{"formula": "HfSeTe", "sg": "P3m1", "case": "+1% biaxial strain in the (0001) plane", "xc": "SCAN+rVV10", "remark": "doubtful: the gap is so narrow that the bands may be crossed or inverted", "calculated smallest direct gap [eV]": 0.893}
{"formula": "KClF2", "sg": "P63/mmc", "xc": "evGW0@PBEsol", "calculated smallest direct gap [eV]": 8.356}
{"formula": "layered LiNbO₂", "xc": "LDA+U", "calculated smallest direct gap [eV]": 1.695}
{"formula": "Mg₂NCl", "sg": "R3̄m, no. 166", "xc": "HSE06", "calculated smallest direct gap [eV]": 3.614}
{"formula": "CsKLi2O2", "sg": "Cm", "case": "on the lattice of CsKIn2O2", "xc": "PBEsol", "calculated smallest direct gap [eV]": 1.295}
{"formula": "FrAuSe", "sg": "Cmcm, no. 63", "xc": "HSE06", "calculated smallest direct gap [eV]": 2.205}
{"formula": "ordered MgSnSe₁.₅Te₀.₅", "sg": "Cm, no. 8", "case": "at the lattice parameters of Mg₂Pb₂Se₃Te", "xc": "HSE06", "calculated smallest direct gap [eV]": 1.162}
{"formula": "Sc2InAl2N5", "sg": "C2/m", "case": "+1% biaxial strain in the (001) plane", "xc": "HSE06", "calculated smallest direct gap [eV]": 3.187}